DFT results

Within DFT (r2SCAN), Nb$_2$V$_2$CrMoAl$_2$ (Pmn2$_1$, no. 31) (m/n superlattice, m = 2, n = 2) is found to have an average nearest-neighbor distance around Cr (CN = 14) of 2.856 Å.